Simulation summary

Formula	Symmetry	System	Method	Result
tetragonal HfZn8	I4/mmm	(100) slab, d_slab = 8.3 Å	vdW-DF-C09	E_surf 1.71 J/m^2
Re3P4	P-1	-	TM	average DOS within approximately ±0.4 eV of the Fermi level 0.403 states/eV per atom
tetragonal BaAu3Ge	P4/nmm	-	DFT-r2SCAN	compression modulus 75 GPa
TaNbC2	R3m	-	MGGAC	average DOS within approximately ±0.4 eV of the Fermi level 0.328 states/eV per atom